Calculated properties

| compound | symmetry | case | method | remark | E_surf [J/m²] |
|---|---|---|---|---|---|
| PtGeS | Pca2₁ | (0 1 0) surface, film 11.8 angstroms in thickness | DFT-PBEsol | - | 1.6 |
| MgZnS2 | P3m1 | (11-20) surface, 5.8 Å film | DFT (r2SCAN) | - | 0.6 |
| IrPt | P4/nmm | (100) surface, 8.2 Å film | vdW-DF3-opt2 | doubtful: it includes the strain energy of another functional's geometry | 2.8 |
| MgSi₂O₅ | Cmcm | (0 0 1) surface, film 9.6 angstroms in thickness | r2SCAN+D3(BJ)-ATM | - | 1.1 |
| HfNi₂Si₂ | P4/nmm | (1 0 0) surface, film 5.5 angstroms in thickness | PET-OMat-S (machine-learned potential) | - | 1.9 |
| TiWN₂ | P3m1 | (112̄0) surface, film 4.6 angstroms in thickness | optB88-vdW | doubtful: it includes the strain energy of another functional's geometry | 1.6 |
| MgSc₄AgZn₂ | R3̄m | (112̄0) surface, film 11.9 angstroms in thickness | DFT-PBEsol | - | 1.3 |
| RuWO₅ | Pmma | (1 1 0) surface, film 4.0 angstroms in thickness | DFT (LDA) | doubtful: it includes the strain energy of another functional's geometry | 1.7 |
| ordered Sn₀.₂₅Ge₀.₇₅ | R3̄ | (112̄0) surface, film 10.3 angstroms in thickness | r2SCAN+SOC | doubtful: it includes the strain energy of another functional's geometry | 0.7 |
| Sr₂ZnO₃ | C2/c | (0 0 1) surface, film 17.7 angstroms in thickness | DFT (r2SCAN) | - | 1.1 |
| Zr₃Se | I4̄ | (1 0 0) surface, film 11.0 angstroms in thickness | DFT-PBEsol | - | 1.8 |
| Y₄ZnAl₃ | P4/mmm | (1 1 0) surface, film 7.5 angstroms in thickness | hybrid DFT (HSE06) | doubtful: it includes the strain energy of another functional's geometry | 1.2 |
| RbSrSb | P4/nmm | (100) surface, 8.4 Å film | DFT (LDA) | doubtful: it includes the strain energy of another functional's geometry | 0.4 |
| BiNbO4 | I41/a | (101) surface, 9.6 Å film | DFT (r2SCAN) | - | 0.5 |
| ordered Ba₀.₈Sr₀.₂Zn | P4/mmm | (1 0 1) surface, film 11.6 angstroms in thickness | MS1 | doubtful: it includes the strain energy of another functional's geometry | 0.6 |
| In₃PSb₂ | P3̄m1 | (112̄0) surface, film 8.0 angstroms in thickness | hybrid DFT (HSE06) | doubtful: it includes the strain energy of another functional's geometry | 0.4 |
| Ag2SnTe3 | Cmc21 | (100) surface, 20.2 Å film | DFT-PBEsol | - | 0.2 |
| ordered NbW₀.₅Mo₀.₅ | Fm3̄m | (1 1 0) surface, film 6.8 angstroms in thickness | DFT (r2SCAN) | - | 2.9 |
| Ta3WMo2 | P4/mmm | (110) surface, 9.0 Å film | hybrid DFT (HSE06) | doubtful: it includes the strain energy of another functional's geometry | 3.0 |
| YAuSi | P6̄m2 | (112̄0) surface, film 8.5 angstroms in thickness | DFT-PBEsol | - | 1.6 |
| RhPd₄Ni₄ | I4/mmm | (1 1 0) surface, film 11.2 angstroms in thickness | PET-OMat-S (machine-learned potential) | - | 1.6 |
| Rh₃Ni₄ | I4/mmm | (0 0 1) surface, film 12.2 angstroms in thickness | DFT-PBEsol | - | 2.8 |
| ZrNb₃CN₃ | P3m1 | (112̄0) surface, film 6.1 angstroms in thickness | r2SCAN+SOC | doubtful: it includes the strain energy of another functional's geometry | 2.7 |
| Hf2Ta2C3 | R3m | (11-20) surface, 6.4 Å film | hybrid DFT (HSE06) | doubtful: it includes the strain energy of another functional's geometry | 3.4 |
| AuGaTe₃ | P1̄ | (0 1 0) surface, film 6.4 angstroms in thickness | DFT (r2SCAN) | doubtful: it includes the strain energy of another functional's geometry | 0.2 |
| ScZr₂Au₆ | C2/m | (1 0 0) surface, film 6.5 angstroms in thickness | DFT (r2SCAN) | - | 1.9 |
| Hf₂TaNi | P4/mmm | (1 1 0) surface, film 13.2 angstroms in thickness | vdW-DF3-opt1 | doubtful: it includes the strain energy of another functional's geometry | 2.1 |
| MgMnSi | P4/nmm | (1 0 0) surface, film 9.5 angstroms in thickness | DFT (r2SCAN) | doubtful | 1.4 |
| BaAuSn₃ | I4mm | (1 0 0) surface, film 10.0 angstroms in thickness | DFT-PBEsol | - | 0.5 |
| La₂Cr₂CSi₂ | I4/mmm | (1 0 0) surface, film 9.9 angstroms in thickness | hybrid DFT (HSE06) | doubtful: it includes the strain energy of another functional's geometry | 0.5 |
| Y₆MoSb₂ | P6̄2m | (101̄0) surface, film 21.0 angstroms in thickness | BEEF-vdW | doubtful: it includes the strain energy of another functional's geometry | 0.9 |
| Co2Pt3Ni | P-3m1 | (0001) surface, 12.9 Å film | r2SCAN+rVV10 | - | 1.6 |